Formula; Symmetry; System; Theory; Remark; Energy of formation [eV]
potassium sodium indium arsenide (K2NaInAs2); #15; neutral native sodium interstitial (Na_i), 24-atom supercell, elemental reference states; PET-OMat-S (machine-learned potential); -; 0.8
Sc4InGeC2; #187; neutral carbon vacancy (VC), 32-atom supercell, elemental reference states; r²SCAN+SOC; doubtful: it includes the strain energy of another functional's geometry; 1.7